First-principles data

Ga5Al3N3SbAs4 (space group P3m1) was studied in SevenNet-0 (machine-learned potential) (remark: doubtful: the cell and its end members may not have kept one structure), where its energy of mixing from Ga5Al3N3As5 and Ga5Al3N3Sb5 in the P3m1 structure equals 8.596 meV/atom.